| compound | system | method | remark | core-level Ru 3d5/2 binding energy (from the Fermi level, calibrated to one measured line) [eV] | core-level Ru 3d5/2 binding-energy shift (relative to the substrate's own line) [eV] | initial-state part of the Ru 3d5/2 shift (relative to the substrate's own line) [eV] | final-state (screening) part of the Ru 3d5/2 shift (relative to the substrate's own line) [eV] |
|---|---|---|---|---|---|---|---|
| bare Ru(0001) surface | surface Ru atom (bonded to 9 Ru, and to Cl of the adsorbate; level with the adsorbate-free surface's top heavy atom; one of 6 alike) beside reacted Cl2 (split into 2 × Cl (on Ru)), adsorbate coverage of 0.99 per nm² | r2SCAN ΔSCF on r2SCAN+rVV10 geometries | other products may be lower | 279.69 | -0.30 | -0.24 | -0.06 |